Simulation summary

PtAl [P213], freestanding [100]-oriented nanowire, 1.58 nm in diameter,, 66 atoms per repeat, as Al33Pt33
functional: DFT-r2SCAN
remark: this method missed its lab check on elements' work functions
Φ: 4.59 eV